Simulation summary

Mn-for-Ni substitution at the Σ7 [$\bar{1}$11] (321) symmetrical tilt GB of NiAl (CsCl prototype), 1.09 solute atoms per nm² / r²SCAN (remark: not checked against measurements) / segregation energy from the same sort of site in bulk NiAl (negative if bound) (most stable site) -0.56 eV